Computed values

PBEsol on HSE06 geometries gives Si_Ga-H_i in GaAs (charge +1, spin 1/2, about C3v symmetry, nucleus: As with 1 H at 1.86 Å and 3 Ga at 2.43 Å, with the most spin) (remark: this charge is never the stable one) a ⁷⁵As nuclear quadrupole coupling constant of 91.4 MHz and a local spin population from Voronoi analysis of 0.391 electrons.